First-principles data

* bare Ru(0001) surface, reaction IiPr → C9H15N2* + H* (by C-H scission; IiPr = 1,3-diisopropylimidazol-2-ylidene), 1.01 nm² cell, gas at 10 Pa: transition-state theory on rev-vdW-DF2//r2SCAN+rVV10 (remark: this method missed its lab check on sticking probabilities; assumes that the H is carried off; crowded by its periodic images) log10 of the net rate per site in s⁻¹ at 150 °C, ignoring competing reactions 4.3, log10 of the net rate per site in s⁻¹ at 250 °C, ignoring competing reactions 4.3, log10 of the net rate per site in s⁻¹ at 350 °C, ignoring competing reactions 4.2, log10 of the net rate per site in s⁻¹ at 450 °C, ignoring competing reactions 4.2
* a free-standing (100) film of 4 cation layers cut from non-polar orthorhombic (Pbcn) HfO2, indexed on a 4.9 × 5.7 × 5.2 Å cell, bare: PBEsol on r2SCAN+rVV10 geometries (remark: not checked against measurements) γ_surf (mean of both faces) 1.9 J m⁻², energy measured from that of the bulk P21/c monoclinic structure 1027.0 meV per cation, total energy of the corresponding bulk phase relative to the bulk m-phase (P21/c) 133.1 meV per cation, absolute electrostatic potential energy difference between the vacuum regions on either side of the slab 0.00 eV
* magnesium-doped wurtzite BeO (16.7% of cation sites), stress-free, one quasi-random Be40Mg8O48 cell: r2SCAN+rVV10 volume/cation 15.06 Å3, lattice constant ratio (c/a) 1.599, average internal structural parameter u 0.3818
* amorphous oxide with a metal composition of In:Ga:Zn = 3:1:1, Zn atom (neighbours O at 1.93, 1.94, 1.99 and 2.06 Å; nearest metal In at 2.96 Å; 2.71 Å from the defect) at interstitial H (charge +1; as a hydroxyl; nearest metals Ga at 2.4 Å, Zn at 2.7 Å, Zn at 2.8 Å, Zn at 2.9 Å and Ga at 3.0 Å): HSE06 ΔSCF on r2SCAN geometries (remark: not checked against measurements; a learned potential made the glass; without the cell's charged background, about 0.2 eV higher per unit of positive charge) Zn 2p XPS binding energy shift vs. the mean over Zn atoms in the defect-free film 0.30 eV
* perovskite SrHfO3 supercell of 8 formula units with 1 Hf replaced by Al and another 1 by Ta, lowest arrangement found, stress-free, space group P-1, pseudocubic axes a ≤ b ≤ c, single domain at 0 K and fixed strain: r2SCAN+rVV10 with PBEsol's Born charges and ε∞ (remark: this method missed its lab check) mean static dielectric constant ε0 33.1, static k-value in the a direction 31.0, b-axis static k value 32.6, total (ionic + electronic) dielectric constant in the c direction 35.8
* W in Im-3m, He migration by the interstitial mechanism, path: the lowest for long-range travel: r²SCAN (remark: the same calculation in PBEsol missed its lab check) lowest principal value of the elastic dipole difference, saddle point minus orientation-averaged ground state (positive = expansive) -1.4 eV, ΔP2 (ΔP1 ≤ ΔP2 ≤ ΔP3), principal values of the saddle-point elastic dipole minus the orientation-averaged ground-state dipole, positive = expansive 1.3 eV, maximum eigenvalue of the elastic dipole difference P_saddle − ⟨Pgs⟩, with ⟨ ⟩ the average over orientations (positive = expansive) 1.8 eV
* bixbyite In2O3 in Ia-3, Ni on In's site, on the In site with 6 O neighbours at a mean 2.18 Å, net spin 0 μB at charge +1 and 1 μB at charge 0: r²SCAN (remark: such energies were too low in their lab check) vertical photoionisation energy for electron release from charge state 0 1.57 eV
* decomposition of adsorbed COOH to adsorbed CO2 and adsorbed H on the nitrogen-terminated (10-11) face of ε-TaN: harmonic transition-state theory on rev-vdW-DF2 (remark: this method missed its lab check on barriers) decadic logarithm of the forward rate coefficient in s⁻¹ at 200 °C 10.7, decadic logarithm of the forward rate coefficient in s⁻¹ at 300 °C 11.0, decadic logarithm of the forward rate coefficient in s⁻¹ at 400 °C 11.3, log10 of the reverse rate constant in s⁻¹ at 300 °C, per site at unit coverages 0.1
* the gas-phase dissociation C2F3⁻ → C2F2⁻ + F, parent molecule: trifluorovinyl radical: ωB97M-V//ωB97X-D3(BJ) (remark: not checked against measurements) dissociation energy (T = 0 K) 5.04 eV
* InGaZnO4 in P2/m, F interstitial paired with a substitutional W impurity at the In site (F_i–W_In), with its cations ordered, in its lowest form at each charge: HSE (remark: not checked against measurements) E_f(strained) − E_f(unstrained) for q = +2 at EF = E_VBM, hydrostatic ΔV/V0 = -1.5% 194 meV, E_f(strained) − E_f(unstrained) for q = +2 at EF = E_VBM, hydrostatic ΔV/V0 = +1.5% -204 meV, formation energy at -2% (001) biaxial strain relative to the unstrained crystal, charge state +2, Fermi level at the valence band maximum -197 meV, formation energy at +2% (001) biaxial strain relative to the unstrained crystal, charge state +2, Fermi level at the valence band maximum 180 meV, change in defect formation energy at -1% strain under uniaxial stress along [100], charge state +2, Fermi level at the VBM -62 meV, change in defect formation energy at +1% strain under uniaxial stress along [100], charge state +2, Fermi level at the VBM 49 meV
* α-cristobalite SiO2(101) with 4.9 Si-H per nm², etch step (*O)3SiH + HF(g) → (*O)2SiHF + *OH (HF breaking the Si-O back bond), 1.63 nm² cell: HSE06-D3(BJ)//r2SCAN+rVV10 with a CCSD(T) cluster correction (remark: not checked against measurements) energy change on adsorption of the intact reactant (negative if bound) -0.26 eV, reaction energy ΔEr (product relative to isolated reactants) 0.14 eV
* amorphous In-Ga-Zn oxide (In:Ga:Zn = 2:1:2), Zn atom (bonded to 4 O; 3.59 Å from the defect) at interstitial H (charge -1; as H on metal; nearest metals Zn at 1.7 Å, In at 1.8 Å, In at 2.4 Å, In at 3.1 Å and Zn at 3.6 Å): r²SCAN (remark: such values missed their lab check; a learned potential made the glass; usually not the lowest form at this charge) ⁶⁷Zn quadrupole coupling constant (C_Q) -23.6 MHz, EFG tensor asymmetry 0.55